Computed values

1. the reaction Cu(hfac)(cod)* → Cu(cod)* + hfac* on Al-terminated θ-CuAl2(001) precovered with 3.8 C2H5 per nm², 1.83 nm² cell, cod: 1,5-cyclooctadiene, hfac: hexafluoroacetylacetonate: rev-vdW-DF2 (remark: the layer rearranges into a higher form than its reference, and a lower one may exist) Cu-O distance in the transition state (breaking bond) 2.96 Å, magnitude of the transition state's imaginary frequency (rigid slab) 26 cm-1, net Bader charge on the adsorbate in the transition state -2.68 e, zero-point correction to the forward barrier -0.02 eV